Simulation summary

* 3C-carborundum, P_Si–V_Si complex, 3C polytype, charge -1, spin 1, about Cs symmetry, nucleus: Si with 4 C at 1.82 to 1.91 Å, 3.67 Å from the atom with the most spin: HSE net spin within the atom's Voronoi cell 0.002 electrons, atomic s spin population ρ_s (PAW sphere) -0.003 electrons, l = 1 component of the spin population in the atom's PAW sphere -0.006 electrons, integrated d spin density inside the atomic PAW sphere 0.007 electrons
* monoclinic hafnium(IV) oxide (P2_1/c), C_O–In_Hf complex, charge 0, spin 1/2, on the O site with 3 Hf at a mean 2.08 Å, about C1 symmetry, nucleus: Hf with 7 O at 2.04 to 2.26 Å, 3.02 Å from the atom with the most spin: HSE net spin within the atom's Voronoi cell 0.010 electrons, atomic s spin population ρ_s (PAW sphere) 0.001 electrons, l = 1 component of the spin population in the atom's PAW sphere 0.001 electrons, integrated d spin density inside the atomic PAW sphere 0.009 electrons